Computed values

DFT (r2SCAN) predicts that a neutral tungsten-on-titanium antisite (W(Ti)) in tetragonal TiTaW2 in P4mm, No. 99 (32-atom host supercell, chemical potentials taken from the elemental phases) has a defect formation energy of -0.6 eV.